With PBEsol+D3(BJ), we obtain for a neutral sulfur monovacancy (site 3 of 5) in In₂S₅ (space group Cc) (28-atom cell, In-rich growth conditions) (remark: doubtful: it includes the strain energy of another functional's geometry) an E_f of 0.32 eV.
Calculations on a neutral gallium monovacancy in Hf₂In₄Ga (space group P4/mbm) (28 atoms per supercell, pure elements as reference) with DFT-LDA (remark: doubtful: it includes the strain energy of another functional's geometry) yield an E_f of 2.51 eV.
With DFT-LDA, we obtain for a neutral aluminum-on-silicon antisite defect in LaAl₂Si₂ (space group P3̄m1) (45 atoms per supercell, pure elements as reference) (remark: doubtful: it includes the strain energy of another functional's geometry) an E_f of 0.71 eV.
Calculations on a neutral bromine monovacancy in BaCaSbBr (space group R3̄m) (32 atoms per supercell, pure elements as reference) with DFT (PBEsol) yield an E_f of 3.88 eV.
Calculations on the neutral antimony self-interstitial in Ga₃Al₃As₄Sb₂ (space group P3m1) (48 atoms per supercell, pure elements as reference) with BEEF-vdW (remark: doubtful: it includes the strain energy of another functional's geometry) yield an E_f of 4.12 eV.
With HSE06 hybrid DFT, we obtain for a neutral indium monovacancy (site 2 of 4) in In₄GaP₂Sb₃ (space group P1) (30 atoms per supercell, pure elements as reference) (remark: doubtful: it includes the strain energy of another functional's geometry) an E_f of 4.08 eV.
With MACE-MPA-0 (machine-learned potential), we obtain for a neutral aluminum monovacancy in PdNi₃Ga₃Al (space group R3) (32 atoms per supercell, pure elements as reference) an E_f of 2.34 eV.
Calculations on a neutral La vacancy in CaLa2Zn (space group P4/mmm) (32-atom cell, from the pure elements) with HSE06 hybrid DFT (remark: doubtful: it includes the strain energy of another functional's geometry) yield an E_f of 1.60 eV.
Calculations on the neutral gallium self-interstitial in In₅GaP₃As₃ (space group Pmm2) (24 atoms per supercell, pure elements as reference) with DFT-LDA (remark: doubtful: it includes the strain energy of another functional's geometry) yield an E_f of 1.78 eV.
With r2SCAN meta-GGA, we obtain for a neutral As vacancy in Y10Ga3As3 (space group P-62m) (32-atom cell, from the pure elements) an E_f of 4.61 eV.
With MACE-MPA-0 (machine-learned potential), we obtain for a neutral cobalt-on-zirconium antisite defect in ZrCo₃Si₂ (space group P6/mmm) (36 atoms per supercell, pure elements as reference) an E_f of 3.45 eV.
With DFT-LDA, we obtain for a neutral Sr vacancy in SrNiSn2Ge (space group I4mm) (25-atom cell, from the pure elements) (remark: doubtful: it includes the strain energy of another functional's geometry) an E_f of 3.19 eV.
With MACE-MPA-0 (machine-learned potential), we obtain for a neutral selenium monovacancy (next to 2 Pd and 1 Sn) in Pd₂SnTe₃Se₃ (space group Cm) (27 atoms per supercell, pure elements as reference) an E_f of 0.67 eV.
With DFT-LDA, we obtain for a neutral cadmium-on-zinc antisite defect (site 1 of 4) in Cd₃Zn₄O₇ (space group Cm) (28 atoms per supercell, pure elements as reference) (remark: doubtful: it includes the strain energy of another functional's geometry) an E_f of 1.01 eV.
With vdW-DF-cx, we obtain for a neutral gold monovacancy (5-fold site) in La₂IrAu₃Ga₄ (space group P4̄m2) (30 atoms per supercell, pure elements as reference) (remark: doubtful: it includes the strain energy of another functional's geometry) an E_f of 1.67 eV.
With r2SCAN-L, we obtain for a neutral Pt interstitial in HfTiPtS6 (space group P3m1) (36-atom cell, from the pure elements) (remark: doubtful: it includes the strain energy of another functional's geometry) an E_f of 0.80 eV.